1. gaseous AsH(NHMe)2⁺, doublet, cation of: bis(methylamino)arsine: ωB97X-D3(BJ) lowest Hirshfeld spin population on one methylamido ligand 0.07, highest Hirshfeld spin population on one methylamido ligand 0.61